Simulation summary

HSE06 ΔSCF on r²SCAN+rVV10 geometries gives a surface Zn atom (bonded to 3 O, and to O of the adsorbate; 1.3 Å below the adsorbate-free surface's top heavy atom) beside intact adsorbed CO on hydroxylated wz-ZnO(0001) (5.6 μ-OH nm⁻²) (0.92 nm⁻² coverage) (remark: the slab has an unscreened polarization field; the slab's own field lowers the top's lines by roughly 0.2 eV against the substrate's; its calibration, in a metal, may not carry over; a bond of the surface opens) a Zn 2p3/2 binding energy (referenced to the vacuum level of the adsorbate-free surface, calibrated to one measured line) of 1024.45 eV.